antipolar orthorhombic (Pbca) HfO2 with Zr on 50% of the cation sites, with the dopants filling adjacent cation planes in turn, normal to the polar phase's b axis, stress-free, Hf16Zr16O64 cell / LDA (remark: not checked against measurements) / energy relative to the polar Pca21 phase -15.7 meV per formula unit
tetragonal (P42/nmc) Hf0.5Zr0.5O2:Al with Al at a cation-site fraction of 6.25% and compensating V_O at an O-site fraction of 1.56%, stress-free, one quasi-random Hf15Zr15Al2O63 cell / r2SCAN+rVV10 (remark: this method missed its lab check) / energy relative to the polar Pca21 phase 13.8 meV per formula unit
monoclinic (P21/c) HfO2 with Yb on 12.5% of the cation sites and compensating vacancies on 3.12% of the O sites, stress-free, one quasi-random Hf28Yb4O62 cell / HSE06 on r2SCAN+rVV10 geometries (remark: not checked against measurements) / energy relative to the polar Pca21 phase -49.0 meV per formula unit
V-doped m-Hf0.5Zr0.5O2 (space group P21/c), 12.5% V and 3.12% charge-compensating vacancies on the cation sites, stress-free, one quasi-random Zr14Hf13V4O64 cell / LDA (remark: not checked against measurements) / energy relative to the polar Pca21 phase -56.0 meV per formula unit
cadmium-doped ZrO2, antipolar orthorhombic phase (Pbca), 6.25% of cation sites doped, 3.12% of oxygen sites vacant as compensation, stress-free, one quasi-random Zr30Cd2O62 cell / LDA (remark: not checked against measurements) / energy relative to the polar Pca21 phase -14.7 meV per formula unit
Y,Sc-codoped m-HfO2 (P21/c), 6.25% Y and 6.25% Sc per cation site, compensating V_O on 3.12% of O sites, stress-free, one quasi-random Hf28Y2Sc2O62 cell / r2SCAN+rVV10 (remark: not checked against measurements) / energy relative to the polar Pca21 phase -34.5 meV per formula unit
monoclinic (P21/c) ZrO2 with La on 3.12% of the cation sites and Ta on 3.12% of the cation sites, stress-free, one quasi-random Zr30LaTaO64 cell / PBEsol (remark: not checked against measurements) / energy relative to the polar Pca21 phase -43.8 meV per formula unit
HfO2 (Pbcn, SG 60) with erbium at 6.25% of cation sites, charge neutrality being kept by oxygen vacancies at 1.56% of oxygen sites, stress-free, one quasi-random Hf30Er2O63 cell / HSE06 on r2SCAN+rVV10 geometries (remark: not checked against measurements) / energy relative to the polar Pca21 phase 29.9 meV per formula unit
HfO2 (Pbcn, SG 60) with lutetium at 6.25% of cation sites, charge neutrality being kept by oxygen vacancies at 1.56% of oxygen sites, stress-free, one quasi-random Hf30Lu2O63 cell / r2SCAN+rVV10 (remark: not checked against measurements) / energy relative to the polar Pca21 phase 88.0 meV per formula unit
antipolar orthorhombic (Pbca) ZrO2 with La on 12.5% of the cation sites and compensating vacancies on 3.12% of the O sites, with the dopants filling adjacent cation planes in turn, normal to the polar phase's a axis, stress-free, Zr28La4O62 cell / HSE06 on r2SCAN+rVV10 geometries (remark: not checked against measurements; a more distorted form of the stress-free polar phase is lower) / energy relative to the polar Pca21 phase -15.4 meV per formula unit
Al,F-codoped monoclinic HfO2 (P21/c) with Al on 3.12% of cation sites and F on 1.56% of anion sites, stress-free, one quasi-random Hf31AlO63F cell / r2SCAN+rVV10 (remark: not checked against measurements) / energy relative to the polar Pca21 phase -43.6 meV per formula unit
tetragonal (P42/nmc) Hf0.5Zr0.5O2 with Co on 9.38% of the cation sites and compensating vacancies on 4.69% of the O sites, stress-free, one quasi-random Zr15Hf14Co3O61 cell / PBEsol (remark: the same calculation in r2SCAN+rVV10 missed its lab check) / energy relative to the polar Pca21 phase -27.8 meV per formula unit
gadolinium-doped Hf0.5Zr0.5O2, antipolar orthorhombic phase (Pbca), 12.5% of cation sites doped, 3.12% of oxygen sites vacant as compensation, stress-free, one quasi-random Hf14Zr14Gd4O62 cell / LDA (remark: not checked against measurements) / energy relative to the polar Pca21 phase -0.7 meV per formula unit
tetragonal (P42/nmc) Hf0.5Zr0.5O2:Ga,F with Ga at a cation-site fraction of 6.25% and F at an anion-site fraction of 3.12%, stress-free, one quasi-random Hf15Zr15Ga2O62F2 cell / r²SCAN (remark: the same calculation in r2SCAN+rVV10 missed its lab check) / energy relative to the polar Pca21 phase 29.9 meV per formula unit
antipolar o-phase of HfO2 with space group P 2_1/b 2_1/c 2_1/a (Pbca), stress-free / LDA (remark: not checked against measurements) / energy relative to the polar Pca21 phase -18.6 meV per formula unit
ZrO2 in the tetragonal P42/nmc phase with 3.12% tellurium substitution on the cation sublattice, stress-free, one quasi-random Zr31TeO64 cell / PBEsol (remark: the same calculation in r2SCAN+rVV10 missed its lab check) / energy relative to the polar Pca21 phase 34.8 meV per formula unit